When monoclinic Hf₃N₃Sb (space group C2/m) is calculated with r2SCAN, the bulk elastic modulus is 151 GPa.

We ran r2SCAN on trigonal Cl₆Mg₂Sr (space group P-31m) and found that its bulk elastic modulus is 37 GPa.